Crystal & Space group & Case & Method & Remark & Result \\
\hline
YReNi4 & F-43m & - & rMS-RPBEl & - & volume per atom 13.5 Å3/atom \\
orthorhombic Cs2Na2HfSe4 & C222 & - & DD-PBE0 & - & calculated minimum direct band gap 4.505 eV \\
monoclinic ordered SnS0.5Se1.5 & Cm & Cm-ordered, unlike-pair fraction 46% & r²SCAN0 & doubtful: it includes the strain energy of another functional's geometry & energy relative to the Cm ordering with 50% unlike pairs 0.116 meV/atom \\
orthorhombic Ta2Pd3Pt3 & Pmmm & - & HSE06 & - & heat of formation -0.78 eV atom⁻¹ \\
orthorhombic LiSe & Cmce & - & PBEsol & doubtful: it relaxed to a cell whose proportions differ from the given one's by over 8% & harmonic average of the effective mass of holes over crystal directions 0.830 m_0 \\
rhombohedral As8S9 & R-3m & - & HSE06+D3(BJ) & - & calculated minimum direct band gap 0.435 eV \\
trigonal Ta3TiC2Ge2 & P3m1 & - & rMS-RPBEl & - & volume per atom 13.9 Å3/atom \\
tetragonal Fe4AlSi3 & P4/mmm & -2.4% biaxial strain parallel to (100) & r2SCAN & - & optical reflectivity at a wavelength of 589 nm 44.96 %; refractive index at a wavelength of 589 nm 3.906; Im(ñ) at 589 nm 2.077; refractive index at a wavelength of 193 nm 3.343; Im(ñ) at 193 nm 1.644 \\
PdAgF4 & C2/m & - & SCAN+rVV10 & - & volume per atom 14.2 Å3/atom \\
monoclinic BaCdTiSe4 & P2_1/m & (100) in-plane biaxial strain of +2%, no out-of-plane cell relaxation & r2SCAN & - & harmonic average of the effective mass of holes over crystal directions 1.142 m_0; energy difference ΔE with respect to the unstrained lattice 3.261 meV/atom; half-trace of the in-plane stress tensor (compression negative) 0.906 GPa \\
cubic Fe8Co4SiGe3 & P-43m & - & HSE06 & - & net magnetic moment μ 1.82 Bohr magnetons per atom \\
tetragonal Mn5Pt4Au & P4/mmm & moments aligned ferromagnetically & r2SCAN & - & net magnetic moment μ 2.24 Bohr magnetons per atom \\
tetragonal CaYPd4Si2P2 & P4mm & +3% [110] uniaxial strain, lateral dimensions fixed & r2SCAN & - & mean NN distance 2.501 Å; shortest bond length from Ca to its first coordination sphere 3.083 Å; largest Ca–ligand distance in the first coordination shell 3.279 Å \\
monoclinic C6H6BrN & P2_1/m & under 6 GPa & rVV10 & without LO-TO splitting & highest optical phonon frequency at Γ 3167 cm^-1 \\
tetragonal Ca2SnPbAsP & P4mm & +3% biaxial strain parallel to (001) & rSCAN & - & D(E) averaged from about 0.2 eV below to about 0.2 eV above EF 0.247 states/eV per atom \\
tetragonal HfSiO4 & I4_1/amd & uniaxial strain ε = -0.5% along [001] & HSE06 & doubtful: two programs disagree under PBEsol & harmonic average of the effective mass of holes over crystal directions 2.157 m_0 \\